| compound | system | method | remark | vacuum level at the polarization's positive face minus that at its negative face [eV] |
|---|---|---|---|---|
| free-standing (101) slab of polar orthorhombic (Pca21) HfO2 with 8 cation layers | spontaneous polarization along c, positive termination takes up 2 OH⁻ and negative termination 2 H⁺, both per 36 Å² | PBEsol on r2SCAN+rVV10 geometries | not checked against measurements; sensitive to the arrangement of H | 0.00 |
| free-standing (111) slab of polar orthorhombic (Pca21) ZrO2 with 5 cation layers | polarization along c, 1 F⁻ adsorbed on the positive surface and 1 H⁺ on the negative surface per 46 Å² cell | LDA on r2SCAN+rVV10 geometries | not checked against measurements; sensitive to the arrangement of H | 1.10 |